Calculations on SiBr3I_ads → SiBr2I_ads + Br_ads on silicon-terminated TaSi2(10-12) with rev-vdW-DF2 yield a bromine-silicon distance in the activated complex (bond being broken) of 2.55 Å, a magnitude of the imaginary frequency at the transition state in the rigid-slab approximation of 48 cm^-1, a Bader charge on the adsorbate in the transition state (net) of -0.39 e and a ΔE_ZPE‡ for the forward reaction of -0.02 eV.